First-principles data

crystal & space group & system & functional & result \\
\hline
potassium indium chromium oxide KInCr$_{2}$O$_{8}$ & R$\bar{3}$, No. 148 & - & r2SCAN+rVV10 & density 3.90 g/cm³; energy above competing phases -44 meV/atom; cohesive energy 4.76 eV/atom \\
perovskite ScHoO$_{3}$ & - & - & DFT-r2SCAN & shear modulus 90 GPa; Young's modulus 232 GPa \\
TiV$_{2}$ intermetallic & I4/mmm, No. 139 & (103)-oriented surface & DFT-r2SCAN & adsorption energy of OH by r2SCAN -2.614 eV \\
WFe2 & P63/mmc & - & DFT-r2SCAN & energy of the cheapest swap of two unlike atoms 1.05 eV \\
Sc$_{2}$Rh$_{3}$Sn intermetallic & P$\bar{3}$m1, No. 164 & - & r2SCAN+rVV10 & density 8.80 g/cm³; energy above competing phases 15 meV/atom; cohesive energy 5.87 eV/atom; states at Fermi level 0.70 per eV per atom \\
scandium zirconium antimonide ScZr$_{2}$Sb & Cmcm, No. 63 & - & DFT-r2SCAN & energy of the cheapest swap of two unlike atoms 0.40 eV \\
CoSc7Cl12 & R-3 & - & r2SCAN+rVV10 & density 2.92 g/cm³; energy above competing phases -44 meV/atom; cohesive energy 4.65 eV/atom \\
lithium magnesium tin sulfide Li$_{2}$MgSnS$_{4}$ & Pmn2$_{1}$, No. 31 & - & r2SCAN+rVV10 & bulk modulus 42 GPa \\